{"compound": "Ru2AuAl3", "space_group": "Cmmm", "method": "r²SCAN", "Ru 4d electron count per atom (filled states)": 7.7, "mean energy of the filled ruthenium 4d states measured from the Fermi level [eV]": -2.87, "Au 5d electron count per atom (filled states)": 9.5, "mean energy of the filled gold 5d states measured from the Fermi level [eV]": -6.59, "Al 3p electron count per atom (filled states)": 2.1, "mean energy of the filled aluminum 3p states measured from the Fermi level [eV]": -4.82}
{"compound": "Ba6IrCu2", "space_group": "Pnnm, no. 58", "method": "r²SCAN", "Ba 5p electron count per atom (filled states)": 6.0, "mean energy of the filled barium 5p states measured from the Fermi level [eV]": -14.28, "Ir 5d electron count per atom (filled states)": 8.9, "mean energy of the filled iridium 5d states measured from the Fermi level [eV]": -2.00, "Cu 3d electron count per atom (filled states)": 9.9, "mean energy of the filled copper 3d states measured from the Fermi level [eV]": -2.92}
{"compound": "C6H18CaN2O7", "space_group": "C2/c", "method": "r2SCAN+rVV10", "C 2p electron count per atom (filled states)": 2.6, "occupied C 2p band center relative to the valence band maximum [eV]": -4.48, "O 2p electron count per atom (filled states)": 4.9, "occupied O 2p band center relative to the valence band maximum [eV]": -3.16, "N 2p electron count per atom (filled states)": 4.1, "occupied N 2p band center relative to the valence band maximum [eV]": -3.71}
{"compound": "Rb2AgCoO4", "space_group": "Amm2, no. 38", "method": "r2SCAN+U", "Rb 4p electron count per atom (filled states)": 6.0, "occupied Rb 4p band center relative to the valence band maximum [eV]": -9.51, "Ag 4d electron count per atom (filled states)": 9.0, "occupied Ag 4d band center relative to the valence band maximum [eV]": -4.14, "Co 3d electron count per atom (filled states)": 7.0, "occupied Co 3d band center relative to the valence band maximum [eV]": -3.04}
{"compound": "MgAg3Ga", "space_group": "P21/c, no. 14", "method": "r²SCAN", "Ag 4d electron count per atom (filled states)": 9.8, "mean energy of the filled silver 4d states measured from the Fermi level [eV]": -5.20, "Ga 4s electron count per atom (filled states)": 1.5, "mean energy of the filled gallium 4s states measured from the Fermi level [eV]": -6.24, "Ga 4p electron count per atom (filled states)": 2.8, "mean energy of the filled gallium 4p states measured from the Fermi level [eV]": -3.25}
{"compound": "Er5Ni2In4", "space_group": "Pbam", "method": "r²SCAN", "Er 5d electron count per atom (filled states)": 2.2, "mean energy of the filled erbium 5d states measured from the Fermi level [eV]": -2.16, "Ni 3d electron count per atom (filled states)": 8.9, "mean energy of the filled nickel 3d states measured from the Fermi level [eV]": -1.98, "In 5s electron count per atom (filled states)": 1.1, "mean energy of the filled indium 5s states measured from the Fermi level [eV]": -5.97}
{"compound": "LaAu4In2", "space_group": "I4/mmm", "method": "r²SCAN", "In 5s electron count per atom (filled states)": 1.1, "mean energy of the filled indium 5s states measured from the Fermi level [eV]": -6.58, "In 5p electron count per atom (filled states)": 2.4, "mean energy of the filled indium 5p states measured from the Fermi level [eV]": -4.05}
{"compound": "La3Ni4", "space_group": "Immm, no. 71", "method": "r²SCAN", "La 5d electron count per atom (filled states)": 2.3, "mean energy of the filled lanthanum 5d states measured from the Fermi level [eV]": -2.14, "La 4f electron count per atom (filled states)": 0.2, "mean energy of the filled lanthanum 4f states measured from the Fermi level [eV]": -1.68, "Ni 3d electron count per atom (filled states)": 8.9, "mean energy of the filled nickel 3d states measured from the Fermi level [eV]": -1.87}
{"compound": "OsO2F3", "space_group": "Pc, no. 7", "method": "r2SCAN+rVV10", "Os 5d electron count per atom (filled states)": 4.7, "occupied Os 5d band center relative to the valence band maximum [eV]": -6.53, "O 2p electron count per atom (filled states)": 4.4, "occupied O 2p band center relative to the valence band maximum [eV]": -4.40, "F 2p electron count per atom (filled states)": 5.5, "occupied F 2p band center relative to the valence band maximum [eV]": -4.54}
{"compound": "C6H12N10O3", "space_group": "P-1, no. 2", "method": "r2SCAN+rVV10", "N 2p electron count per atom (filled states)": 3.7, "occupied N 2p band center relative to the valence band maximum [eV]": -4.85}
{"compound": "Sc6Sb3AsSe2", "space_group": "C2/m, no. 12", "method": "r²SCAN", "As 4s electron count per atom (filled states)": 1.6, "mean energy of the filled arsenic 4s states measured from the Fermi level [eV]": -11.67, "As 4p electron count per atom (filled states)": 4.1, "mean energy of the filled arsenic 4p states measured from the Fermi level [eV]": -3.46, "Se 4p electron count per atom (filled states)": 4.8, "mean energy of the filled selenium 4p states measured from the Fermi level [eV]": -4.91}
{"compound": "Sr4CoFeO8", "space_group": "Cmmm, no. 65", "method": "r2SCAN+U", "Co 3d electron count per atom (filled states)": 6.8, "occupied Co 3d band center relative to the valence band maximum [eV]": -5.33, "Fe 3d electron count per atom (filled states)": 5.6, "occupied Fe 3d band center relative to the valence band maximum [eV]": -6.09, "O 2p electron count per atom (filled states)": 5.2, "occupied O 2p band center relative to the valence band maximum [eV]": -2.51}
{"compound": "TaP2NCl12", "space_group": "C2/c, no. 15", "method": "r2SCAN+rVV10", "Ta 5d electron count per atom (filled states)": 2.7, "occupied Ta 5d band center relative to the valence band maximum [eV]": -2.72, "P 3p electron count per atom (filled states)": 1.5, "occupied P 3p band center relative to the valence band maximum [eV]": -6.30, "N 2p electron count per atom (filled states)": 4.4, "occupied N 2p band center relative to the valence band maximum [eV]": -3.72}
{"compound": "V4Ru5In", "space_group": "P4/mmm", "method": "r²SCAN", "In 5p electron count per atom (filled states)": 2.2, "mean energy of the filled indium 5p states measured from the Fermi level [eV]": -4.14}
{"compound": "Cs5HI4", "space_group": "I4", "method": "r2SCAN+rVV10", "Cs 5p electron count per atom (filled states)": 6.0, "occupied Cs 5p band center relative to the valence band maximum [eV]": -8.17, "H 1s electron count per atom (filled states)": 1.6, "occupied H 1s band center relative to the valence band maximum [eV]": -0.07, "I 5p electron count per atom (filled states)": 5.8, "occupied I 5p band center relative to the valence band maximum [eV]": -1.65}
{"compound": "TiRuAs", "space_group": "Pnma, no. 62", "method": "r²SCAN", "As 4p electron count per atom (filled states)": 3.6, "mean energy of the filled arsenic 4p states measured from the Fermi level [eV]": -5.04}
{"compound": "MgIn6Sn5", "space_group": "Cmmm, no. 65", "method": "r²SCAN", "Sn 5p electron count per atom (filled states)": 2.3, "mean energy of the filled tin 5p states measured from the Fermi level [eV]": -3.13}
{"compound": "La2CuAlSe5", "space_group": "Cmc21, no. 36", "method": "r²SCAN", "La 5d electron count per atom (filled states)": 1.8, "La 4f electron count per atom (filled states)": 0.2, "occupied La 4f band center relative to the valence band maximum [eV]": -1.75, "Cu 3d electron count per atom (filled states)": 9.7, "occupied Cu 3d band center relative to the valence band maximum [eV]": -2.09, "Al 3p electron count per atom (filled states)": 1.7}
{"compound": "TiPtAuZn", "space_group": "F-43m", "method": "r²SCAN", "Zn 3d electron count per atom (filled states)": 10, "mean energy of the filled zinc 3d states measured from the Fermi level [eV]": -7.66}
{"compound": "CaMgAg", "space_group": "P-62m, no. 189", "method": "r²SCAN", "Ag 4d electron count per atom (filled states)": 9.9, "mean energy of the filled silver 4d states measured from the Fermi level [eV]": -5.22}
{"compound": "Ca3CdBr6Cl2", "space_group": "C2/m", "method": "r2SCAN+rVV10", "Cd 4d electron count per atom (filled states)": 10, "occupied Cd 4d band center relative to the valence band maximum [eV]": -6.93, "Br 4p electron count per atom (filled states)": 5.7, "occupied Br 4p band center relative to the valence band maximum [eV]": -1.19, "Cl 3p electron count per atom (filled states)": 5.8, "occupied Cl 3p band center relative to the valence band maximum [eV]": -1.83}
{"compound": "AcCuSbH", "space_group": "P3m1, no. 156", "method": "r²SCAN", "Ac 6d electron count per atom (filled states)": 2.2, "Ac 5f electron count per atom (filled states)": 0.5, "occupied Ac 5f band center relative to the valence band maximum [eV]": -3.04, "Cu 3d electron count per atom (filled states)": 9.7, "occupied Cu 3d band center relative to the valence band maximum [eV]": -3.05, "Sb 5s electron count per atom (filled states)": 1.5}
{"compound": "Cs3AgHg2Cl8", "space_group": "P-3m1, no. 164", "method": "r2SCAN+rVV10", "Cs 5p electron count per atom (filled states)": 6.0, "occupied Cs 5p band center relative to the valence band maximum [eV]": -7.07, "Ag 4d electron count per atom (filled states)": 9.9, "occupied Ag 4d band center relative to the valence band maximum [eV]": -1.94, "Hg 5d electron count per atom (filled states)": 10, "occupied Hg 5d band center relative to the valence band maximum [eV]": -5.97}
{"compound": "Sc4IrZn", "space_group": "F-43m, no. 216", "method": "r²SCAN", "Sc 3d electron count per atom (filled states)": 1.9, "mean energy of the filled scandium 3d states measured from the Fermi level [eV]": -1.53, "Ir 5d electron count per atom (filled states)": 8.2, "mean energy of the filled iridium 5d states measured from the Fermi level [eV]": -3.05, "Zn 3d electron count per atom (filled states)": 9.9, "mean energy of the filled zinc 3d states measured from the Fermi level [eV]": -7.05}
{"compound": "Sr2IrPdAl4", "space_group": "Amm2, no. 38", "method": "r²SCAN", "Ir 5d electron count per atom (filled states)": 8.4, "mean energy of the filled iridium 5d states measured from the Fermi level [eV]": -2.81, "Pd 4d electron count per atom (filled states)": 9.4, "mean energy of the filled palladium 4d states measured from the Fermi level [eV]": -3.85, "Al 3p electron count per atom (filled states)": 2.4, "mean energy of the filled aluminum 3p states measured from the Fermi level [eV]": -2.75}
{"compound": "BaAgCuBr5", "space_group": "C2/c, no. 15", "method": "r2SCAN+U+rVV10", "Br 4p electron count per atom (filled states)": 5.6, "mean energy of the filled bromine 4p states measured from the Fermi level [eV]": -2.54}
{"compound": "Ti4RhC2S", "space_group": "P-6m2", "method": "r²SCAN", "Ti 3d electron count per atom (filled states)": 2.8, "mean energy of the filled titanium 3d states measured from the Fermi level [eV]": -2.94, "Rh 4d electron count per atom (filled states)": 8.4, "mean energy of the filled rhodium 4d states measured from the Fermi level [eV]": -2.72, "C 2p electron count per atom (filled states)": 3.4, "mean energy of the filled carbon 2p states measured from the Fermi level [eV]": -3.65}
{"compound": "KNaHfBr6", "space_group": "P-31c", "method": "r2SCAN+rVV10", "K 3p electron count per atom (filled states)": 6.0, "occupied K 3p band center relative to the valence band maximum [eV]": -11.74, "Hf 5d electron count per atom (filled states)": 2.5, "Br 4p electron count per atom (filled states)": 5.5, "occupied Br 4p band center relative to the valence band maximum [eV]": -1.21}
{"compound": "Cs3ScSb2", "space_group": "Ibam", "method": "r2SCAN+rVV10", "Cs 5p electron count per atom (filled states)": 6.0, "occupied Cs 5p band center relative to the valence band maximum [eV]": -9.84, "Sc 3d electron count per atom (filled states)": 1.6, "occupied Sc 3d band center relative to the valence band maximum [eV]": -1.07, "Sb 5s electron count per atom (filled states)": 1.7, "occupied Sb 5s band center relative to the valence band maximum [eV]": -7.90}
{"compound": "CsYbAlTe3", "space_group": "Cmcm", "method": "r2SCAN+rVV10", "Te 5s electron count per atom (filled states)": 1.6, "mean energy of the filled tellurium 5s states measured from the Fermi level [eV]": -12.10, "Te 5p electron count per atom (filled states)": 4.6, "mean energy of the filled tellurium 5p states measured from the Fermi level [eV]": -3.45}
{"compound": "FeRhAu2", "space_group": "P4mm", "method": "r²SCAN", "Fe 3d electron count per atom (filled states)": 6.5, "mean energy of the filled iron 3d states measured from the Fermi level [eV]": -3.59, "Rh 4d electron count per atom (filled states)": 8.4, "mean energy of the filled rhodium 4d states measured from the Fermi level [eV]": -2.48, "Au 5d electron count per atom (filled states)": 9.7, "mean energy of the filled gold 5d states measured from the Fermi level [eV]": -4.47}
{"compound": "ZrTaCr4", "space_group": "F-43m", "method": "r²SCAN", "Zr 4d electron count per atom (filled states)": 3.1, "mean energy of the filled zirconium 4d states measured from the Fermi level [eV]": -2.14, "Ta 5d electron count per atom (filled states)": 3.9, "mean energy of the filled tantalum 5d states measured from the Fermi level [eV]": -2.09, "Cr 3d electron count per atom (filled states)": 5.2, "mean energy of the filled chromium 3d states measured from the Fermi level [eV]": -1.90}